Simulation summary

Rb4PbU3O12 (space group Im-3m, #229) by r²SCAN + SOC => r2SCAN Eg w/ SOC 1.66 eV
Bi2GeO5 (space group Cmc21, #36) by r²SCAN + SOC => r2SCAN Eg w/ SOC 2.74 eV; vs experiment: Bi2GeO5 (orthorhombic, Cmc21): optical gap 3.35 eV (powder, nanostructure, from absorption edge near 370 nm, nanosheet microflowers, UV-vis diffuse reflectance)
Rb2BiF7 (space group C2/c) by r²SCAN + SOC => r2SCAN Eg w/ SOC 2.94 eV
(2,2'-bipyridine)tetrachloroplatinum(IV) (space group P-1, #2) by r²SCAN + SOC => r2SCAN Eg w/ SOC 2.29 eV
Sr2TiSnO6 (space group Fm-3m) by r²SCAN + SOC => r2SCAN Eg w/ SOC 3.57 eV
SrBe2H6 (space group C2/m, #12) by r²SCAN + SOC => r2SCAN Eg w/ SOC 3.54 eV
LiZnBO3 (space group P-1, #2) by r²SCAN + SOC => r2SCAN Eg w/ SOC 4.21 eV
Cs3ZnF5 (space group I4/mcm, #140) by r²SCAN + SOC => r2SCAN Eg w/ SOC 5.19 eV
Tl3In(AsO4)2 (space group C2/m) by r²SCAN + SOC => r2SCAN Eg w/ SOC 2.88 eV
CsLiBeCl4 (space group P21/m, #11) by r²SCAN + SOC => r2SCAN Eg w/ SOC 6.24 eV
Ag8Sb5As3S16 (space group P1, #1) by r²SCAN + SOC => r2SCAN Eg w/ SOC 1.27 eV
La7Y5Nb4O28 (space group Pm) by r²SCAN + SOC => r2SCAN Eg w/ SOC 3.44 eV
ScAs3S6 (space group P21/m) by r²SCAN + SOC => r2SCAN Eg w/ SOC 0.78 eV
Rb2KRhCl6 (space group P-3m1, #164) by r²SCAN + SOC => r2SCAN Eg w/ SOC 2.07 eV
Cs3Rb2ReO6 (space group C2/m, #12) by r²SCAN + SOC => r2SCAN Eg w/ SOC 2.62 eV
Pb15TiO17 (space group Pmm2, #25) by r²SCAN + SOC => r2SCAN Eg w/ SOC 1.52 eV